Computed values

We ran PBE0-D3(BJ)//ωB97X-D3(BJ) on the gas-phase DEA reaction CClBr + e⁻ → CCl⁻ + Br (remark: not checked against measurements) and found that its thermochemical threshold energy at 0 K is 1.41 eV.

When gas-phase negative ion formation via e⁻ + RuCl3Br → RuCl2Br⁻ + Cl is calculated with ωB97M-V//ωB97X-D3(BJ) (remark: not checked against measurements; a ground state's spin is unsure), the thermochemical threshold energy at 0 K is -1.48 eV.

When the gas-phase dissociative ionization e⁻ + ZnMe(NMe2) → Zn(NMe2)⁺ + CH3 + 2 e⁻ is calculated with B2GP-PLYP-D3(BJ)//ωB97X-D3(BJ) (remark: not checked against measurements), the thermochemical threshold energy at 0 K is 10.41 eV.

When the gas-phase ion-pair formation e⁻ + Mn2(CO)10 → Mn(CO)5⁺ + Mn(CO)5⁻ + e⁻ is calculated with PBE0-D3(BJ)//ωB97X-D3(BJ) (remark: not checked against measurements), the thermochemical threshold energy at 0 K is 6.69 eV.

When the gas-phase dissociative ionization e⁻ + CF3COMe → CH3C(O)CF2⁺ + F + 2 e⁻ (parent molecule: 1,1,1-trifluoroacetone) is calculated with r2SCAN-D4//ωB97X-D3(BJ), the thermochemical threshold energy at 0 K is 13.58 eV.

When gas-phase F⁺ formation via e⁻ + CF$_{3}$CH=CHF → F⁺ + CF$_{3}$CHCH + 2e⁻ (parent molecule: (E)-1,3,3,3-tetrafluoropropene) is calculated with r2SCAN-D4//ωB97X-D3(BJ), the thermochemical threshold energy at 0 K is 22.73 eV.

When the gas-phase DI channel e⁻ + WO$_{2}$I$_{2}$ → 2e⁻ + WOI$_{2}$⁺ + O is calculated with CCSD(T)//ωB97X-D3(BJ) (remark: not checked against measurements; some of this molecule's thresholds have a large triples correction), the thermochemical threshold energy at 0 K is 15.16 eV.

When the gas-phase ion-pair formation e⁻ + PF4 → PF3⁺ + F⁻ + e⁻ is calculated with CCSD(T)//ωB97X-D3(BJ) (remark: not checked against measurements), the thermochemical threshold energy at 0 K is 10.32 eV.

We ran PBE0-D3(BJ)//ωB97X-D3(BJ) on the gas-phase ion-pair formation e⁻ + HfCp2(NH2) → HfCp(NH2)⁺ + Cp⁻ + e⁻ (remark: not checked against measurements) and found that its thermochemical threshold energy at 0 K is 8.77 eV.

When the gas-phase dissociative ionization e⁻ + AlH(OiPr) → AlH⁺ + OiPr + 2 e⁻ is calculated with PBE0-D3(BJ)//ωB97X-D3(BJ) (remark: not checked against measurements), the thermochemical threshold energy at 0 K is 11.59 eV.

When the gas-phase dissociative electron attachment e⁻ + Zr(CH2SiMe3)Cl3 → Zr(CH2SiMe3)Cl2⁻ + Cl is calculated with PBE0-D3(BJ)//ωB97X-D3(BJ) (remark: not checked against measurements; a ground state's spin is unsure), the thermochemical threshold energy at 0 K is 4.02 eV.

When dissociative electron capture by gaseous ZrF(NH$_{2}$) to give Zr(NH$_{2}$) + F⁻ is calculated with B2GP-PLYP-D3(BJ)//ωB97X-D3(BJ) (remark: not checked against measurements; a ground state's spin is unsure; spin-contaminated), the thermochemical threshold energy at 0 K is 3.32 eV.